* O vacancy in the interfacial region between an amorphous Al2O3 film and the ZnO(11-20) substrate, mixed Al/Zn coordination (2 Al, 1 Zn), 0.5 Å inside a-Al2O3 from interface 1: r2SCAN (remark: one site in one model; shallow levels aren't counted; a lower structure may be missing) thermodynamically stable charge state for all Fermi levels in the ZnO gap 2 e
* zincite (zinc(II) oxide), substitutional N on the O site next to substitutional S on the O site, global-minimum configuration found for each charge state: DD-r2SCAN (remark: not checked against measurements) Ω_rel at q = 0 13.0 Å³, rate of change of formation energy with (001) in-plane biaxial tensile strain at charge 0 -154 meV/%, dE_f/dε for uniaxial stress ∥ [100] (ε > 0 in tension, q = 0, min. over orientations) -50 meV/%, dE_f/dε for uniaxial stress ∥ [100] (ε > 0 in tension, q = 0, max. over orientations) -38 meV/%
* B2H6 adsorbed on fluorinated rutile TiO2(110) with 5.2 terminal and 5.2 bridging F per nm², molecularly adsorbed at 0.87 per nm²: r2SCAN+rVV10 (remark: the surface is metastable, as it has a lower form; at best metastable, as a reacted form is lower in r2SCAN+rVV10) Q_Bader(adsorbate), net 0.02 e, vacuum energy level shift on adsorption -0.03 eV
* N_O with added H near the a-SiO2/a-InGaZnO4 interface, 6.3 Å deep in a-InGaZnO4, measured from interface 2: HSE06 (remark: one site in one model; the passivant doesn't stay bonded at the defect) total spin magnetic moment (q = +6) 0.00 μB
* gaseous MnBr(CO)3, name: bromotricarbonylmanganese: CCSD(T)//ωB97X-D3(BJ) (remark: not checked against measurements; a large triples correction) adiabatic ionization energy 7.25 eV
* corundum (aluminium oxide), substitutional C on the Al site next to substitutional Ca on the Al site, charge +1, spin 1/2, about C1 symmetry, nucleus: Al with 6 O at 1.84 to 1.97 Å, 3.85 Å from the atom with the most spin: DD-PBE0 on HSE06 geometries (remark: a lower, rearranged state exists; the sign means little, as η is near 1) ²⁷Al nuclear quadrupole coupling constant (NQCC) 2.10 MHz
* N-substituted CdTe (F-43m, 6.25% N occupancy on the Te site, 9.0×10²⁰ cm⁻³), periodically repeated neutral impurity, at the pure host's r2SCAN+rVV10 lattice constants, SOC not included: TASK on r2SCAN geometries (remark: not checked against measurements) VBM shift upon doping, with host-core alignment 0.000 eV, Bloch spectral weight of the VB edge 91 %, N contribution to the valence band maximum 4.6 %, CBM shift upon doping, with host-core alignment -0.400 eV, remaining spectral weight at the bottom of the conduction band 84 %, N contribution to the conduction band minimum 4.7 %
* a-SiOₓ (x = 1.5, Si44O66 model), reaction Si-O + H2 → Si-H + H-O of one molecule with one Si-O bond, single site selected for low E_TS, d(Si–O) = 1.66 Å, θ(Si–O–Si) = 121°, attacked Si bonded to 3 O + 1 Si, leaving O to 2 Si: r2SCAN on r2SCAN+rVV10 geometries (remark: barely checked against measurements; the glass is a bond-switching model; probably about 0.2 eV too low, to judge by coupled cluster on molecules) relative TS energy ΔE_TS (w.r.t. the gas-phase reactant and guest-free glass) 2.07 eV, ΔE‡ relative to the molecule's lowest minimum beside the bond 2.05 eV
* single Pt atom adsorbed on the Ru(0001) surface at a biaxial tensile strain of 1.5%: transition-state theory on PBEsol with r2SCAN+rVV10's prefactor (remark: not checked against measurements) jump rate per path along the easiest diffusion direction at 25 °C 2.7e+06 s⁻¹, jump rate per path along the easiest diffusion direction at 100 °C 4.1e+07 s⁻¹, jump rate per path along the easiest diffusion direction at 250 °C 9.3e+08 s⁻¹, jump rate per path along the easiest diffusion direction at 400 °C 5.2e+09 s⁻¹
* bare Cu2O(111), Hf atom (in C13H17HfO; bonded to O and 10 C, and to O of the surface) of reacted Hf(MeCp)2Me(OMe) (split into C13H17HfO (on O) and CH3 (on Cu)), coverage 0.81 per nm²: r2SCAN on r2SCAN+rVV10 geometries (remark: another termination may be more stable; the surface is metastable, as it has a lower form; includes a rearrangement of the slab; other products may be lower) net Bader charge of the hafnium atom in the ground state 2.31 e
* the reaction Co(tmeda)Cl2* → Co(CH3N(CH2)CH2CH2N(CH3)CH3)Cl2* + H* on Si-terminated CoSi2(111), tmeda: tetramethylethylenediamine: RPBE//rev-vdW-DF2 (remark: this method puts whole depositions too far uphill) reaction energy with each species adsorbed separately 0.35 eV
* clean GaSb (110) facet, reaction Sb(CH3)3(g) → Sb(CH3)2* + CH3* (dissociative adsorption; Sb(CH3)2 goes to the Sb atom and CH3 to the Ga atom) at two bonded surface atoms (bare Ga and bare Sb), periodic surface cell, 1.58 nm²: HSE06-D3(BJ)//r2SCAN+rVV10 (remark: not checked against measurements) adsorption energy before reaction (negative if bound) -1.37 eV, energy of reaction, from isolated reactants to product -1.72 eV
* 4H-silicon carbide, substitutional Cl on the C site, 4H structure, h site of the C sublattice, defect charge -1, 1 × 10^20 defects per cm³, scattering by free carriers omitted: r2SCAN + T-matrix and Boltzmann transport (remark: this method missed its lab check on dopants that give free carriers; the defect's scattering is probably a little low) mean phonon-defect scattering rate at 2 THz (force-constant perturbation only) 0.13 ns⁻¹, mean phonon-defect scattering rate at 3 THz (force-constant perturbation only) 0.89 ns⁻¹, mean phonon-defect scattering rate at 4 THz (force-constant perturbation only) 3.7 ns⁻¹, mean phonon-defect scattering rate at 6 THz (force-constant perturbation only) 36 ns⁻¹, mean phonon-defect scattering rate at 8 THz (force-constant perturbation only) 160 ns⁻¹, mean phonon-defect scattering rate at 12 THz (force-constant perturbation only) 140 ns⁻¹
* reaction Ru(dmbd)(CO)3* → Ru(dmbd)(CO)2* + CO* on Al-terminated RuAl(100) precovered with 1.2 dmbd per nm², 1.61 nm² cell, dmbd: 2,3-dimethylbutadiene: rev-vdW-DF2 (remark: the barrier may be far too high, as the path may not begin at the reactant's lowest pose; the saddle has no imaginary mode on a rigid slab) Ru-C bond length in the transition state (breaking bond) 2.77 angstrom, transition-state net Bader charge of the adsorbate -2.57 e, ZPVE correction to the forward barrier height -0.03 eV
* La2Si2O7 in the amorphous state, reaction Si-O + HCl → Si-Cl + H-O of one molecule with one Si-O bond, mean of representative bonds, n = 2: r2SCAN+rVV10 (remark: this method missed its lab check on reaction energies; a learned potential made the glass; the search is unsure in glasses with a metal; many such bonds gave no path; at some sites it includes a lasting rearrangement of the glass) reaction energy relative to the gas-phase molecule and the pristine glass (negative = exothermic) 1.94 eV
* amorphous In-Ga-Zn oxide (In:Ga:Zn = 1:1:2), In atom (neighbours O at 2.11, 2.12, 2.14, 2.18, 2.19 and 2.30 Å; nearest metal In at 3.08 Å), defect-free, quenched sample 7: r2SCAN ΔSCF (remark: not checked against measurements; a learned potential made the glass) In 3d core-level shift (CLS) from the mean In binding energy in the pristine film -0.48 eV
* B on Si's site with added H near the interface of Si3N4 on Si(001), 3.8 Å into the Si from interface 1: HISS (remark: one site in one model; not checked against measurements) passivation reaction energy referenced to molecular H2 (E_F at Si mid-gap, negative = exothermic) -0.17 eV
* a bilayer of GaSe-type Ga2SSe (S-Ga-Ga-Se from the bottom) on H-MoTe2 in AbA BccB stacking, sites lettered from the bottom, anions in capitals, strained to a common lattice: HSE06 on r2SCAN+rVV10 geometries (remark: not checked against measurements) VBM at K relative to the vacuum level above -5.072 eV, layer-resolved VBM weight (layer 1, numbered bottom to top) 100 %, layer-resolved VBM weight (layer 2, numbered bottom to top) 0.00 %, E_C(K) − E_vac,top -3.725 eV, wavefunction weight on layer 1 from the bottom at the conduction band edge E_c 100 %, wavefunction weight on layer 2 from the bottom at the conduction band edge E_c 0.00 %
* a shorted capacitor of polar (Pca21) ZrO2 (111) between Ru(0001) electrodes, 6 cation planes thick, hcp Ru strained to fit the film, abrupt single-domain model, polarization counted from cubic fluorite, with 1 O removed for each outermost cation at its top interface: PBEsol with a finer k-mesh on r2SCAN+rVV10 geometries (remark: not checked against measurements) up-polarity energy with respect to down polarity 0.28 J/m^2
* silicon monovacancy near the interface of SiO2 with the (111) face of silicon, at a depth of 4.7 Å in the Si from interface 2, site bound to 4 Si, Fermi energy at the Si valence band edge, Si as reference state: r2SCAN (remark: one site in one model; a nearby site is lower; a lower state of another sort isn't counted; includes a wider rearrangement of the stack; its rebonding leaves an atom further out short of a bond; not converged with the cell's size; not checked against measurements) E_form(q = +2) 4.22 eV
* otherwise H-covered Si(001) with a (2×1) reconstruction, reaction Si(SiH3)4(g) → Si(SiH3)3* + SiH3* (dissociative adsorption) at neighbouring atoms of two dimers in one row (bare Si and bare Si), periodic surface cell, 2.36 nm²: transition-state theory on rev-vdW-DF2//r2SCAN+rVV10 (remark: r2SCAN+rVV10 missed its lab check on barriers; a lower path may exist) log₁₀ of the first-order rate constant for reaction from the adsorbed state, in s⁻¹, at 400 °C 9.2, log₁₀ of the first-order rate constant for reaction from the adsorbed state, in s⁻¹, at 600 °C 10.0, log₁₀ of the first-order rate constant for reaction from the adsorbed state, in s⁻¹, at 800 °C 10.5, log₁₀ of the first-order rate constant for reaction from the adsorbed state, in s⁻¹, at 1000 °C 10.8
* GeO2 on Ge(001), Ge atom (bonded to 1 O at 1.79 Å and 3 Ge at 2.44 to 2.67 Å; 1.6 Å from the defect's centre; 1.5 Å into the Ge from the interface) at an O vacancy (charge 0; 0.9 Å into the Ge from the interface) in a stack: PBEsol ΔSCF on HSE06 geometries (remark: atoms' shifts narrowly missed their lab check; one small model of the interface) Ge 2p core-level shift (CLS) referenced to the same atom in the defect-free cell -0.33 eV, initial-state contribution to the Ge 2p core-level shift relative to the same atom without the defect 0.10 eV, final-state component of the Ge 2p CLS vs. the same atom in the defect-free cell -0.43 eV
* amorphous indium gallium oxide with an atomic In:Ga ratio of 1:1, In atom (neighbours O at 2.05, 2.06, 2.08, 2.21 and 2.35 Å; nearest metal In at 3.01 Å; 2.61 Å from the defect) at interstitial H (charge +1; as a hydroxyl; nearest metals In at 2.6 Å, In at 2.6 Å, In at 3.0 Å, In at 3.4 Å and In at 3.4 Å): LAK on r2SCAN geometries (remark: such values missed their lab check, which had only other elements; a learned potential made the glass) nuclear quadrupole interaction constant C_Q(¹¹⁵In) 304 MHz, EFG asymmetry parameter η 0.60
* amorphous In-Zn oxide (In:Zn = 1:2), 12 O atoms (those within 4 Å of the defect) at an O vacancy holding one H (charge +1; as H on metal; the missing O was bonded to 1 In and 3 Zn; nearest metals Zn at 1.7 Å, Zn at 2.0 Å, Zn at 2.3 Å, In at 2.8 Å and In at 3.1 Å): r2SCAN (remark: not checked against measurements; a learned potential made the glass; includes a lasting rearrangement of the glass; without the cell's charged background, about 0.2 eV higher per unit of positive charge) mean initial-state chemical shift in O 1s binding energy with respect to the same sites in the defect-free host 0.06 eV
* gas-phase protolysis Rh(EtCp)(cod) + HI → Rh(cod)I + EtCpH, EtCpH: 1-ethylcyclopentadiene, cod: 1,5-cyclooctadiene: PBE0-D3(BJ)//ωB97X-D3(BJ) (remark: the same calculation in ωB97M-V missed its lab check on activation energies; the saddle lies below the separated products) ΔH‡ (298 K, singlet path, vs. separated reactants) 20.6 kJ/mol
* low-cristobalite SiO2(101) (single-silanol coverage: 4.9 nm⁻²), band of the skeletal bend at C bonded to Mo and O (mixed with the skeletal bend at Mo bonded to five C and O; torsion of OH bonded to Si; the 4th highest in wavenumber of 4 such; one mode per cell) at the reacting site after the step Mo(CO)6 → Mo(CO)5* + CO, supercell cross-section 1.6 nm²: r2SCAN+rVV10 (remark: not checked against measurements; the product may have lower forms; less sure, as it couples to atoms that were held) infrared intensity per cell for polarization perpendicular to the surface 4.4 km/mol
* bulk PbF2 (space group Fm-3m), etch reaction PbF2(s) + 2 HCOOH(g) → Pb(HCOO)2(g) + 2 HF(g): HSE06-D3(BJ)//r2SCAN+rVV10 (remark: only r2SCAN+rVV10 has a lab check's verdict) ΔE_overall per atom removed 2.04 eV
* wurtzite GaN (space group P63mc), As on N's site next to Sc on Ga's site, charge +2, spin 1, about Cs symmetry, nucleus: Ga with 4 N at 1.95 to 1.96 Å, 3.51 Å from the atom with the most spin: r2SCAN on HSE06 geometries ⁶⁹Ga nuclear quadrupole coupling eQV_zz/h -2.12 MHz, local spin population from Voronoi analysis 0.000 electrons
* amorphous gallium zinc oxide with an atomic Ga:Zn ratio of 1:5, O atom (bonded to 4 Zn; 3.06 Å from the defect) at an O vacancy holding two H (charge +2; as one H on metal and a hydroxyl; the missing O was bonded to 4 Zn; nearest metals Zn at 1.9 Å, Zn at 1.9 Å, Zn at 2.3 Å, Zn at 2.9 Å and Zn at 3.1 Å): r2SCAN (remark: not checked against measurements; a learned potential made the glass; without the cell's charged background, about 0.2 eV higher per unit of positive charge; with the core hole its sign may differ) initial-state oxygen 1s core-electron binding energy minus its mean value in the film without defects 0.53 eV, ΔE_B(O 1s, initial state) with respect to the same site in the defect-free cell -0.01 eV
* Al(CH3)3F(ads) → Al(CH3)2F(ads) + CH3(ads) on Mo(321): r2SCAN+rVV10//rev-vdW-DF2 (remark: the same calculation in rev-vdW-DF2 missed its lab check; a bond is so stretched that an adsorbate may be little more than its pieces) reaction barrier measured from the adsorbed reactant 0.03 eV
* trigonal diniobium nitride (space group P-31m), substitutional Mg on the Nb site: r2SCAN Bader charge on Mg 1.64 e, atomic magnetic moment of magnesium 0 μB, trace of the relaxation volume tensor -0.3 Å³, minimum Mg-N distance 2.20 angstrom
* amorphous In-Ga-Zn oxide (In:Ga:Zn = 2:3:1), Zn atom (bonded to 4 O; 3.79 Å from the defect) at an O vacancy (charge 0; the missing O was bonded to 2 In and 2 Ga; nearest metals Ga at 1.7 Å, In at 1.9 Å, Ga at 2.6 Å, In at 2.7 Å and Ga at 3.6 Å): r2SCAN (remark: not checked against measurements; a learned potential made the glass; with the core hole its sign may differ) initial-state zinc 1s core-electron binding energy minus its mean value in the film without defects -0.24 eV, ΔE_B(Zn 1s, initial state) with respect to the same site in the defect-free cell 0.04 eV